Calculated properties

Formula	Case	Theory	Remark	Vacuum level shift relative to the unmodified surface, referenced to the electrostatic potential deep in the slab [eV]
initially bare (110) surface of rutile SnO2 after exchanging 7.0 oxygen atoms per square nanometer for 2 bromine atoms apiece	1.29 nm² supercell	rev-vdW-DF2//r²SCAN+rVV10	a rebuilt layer, which a real surface needn't reach; sensitive to the slab's thickness	-0.17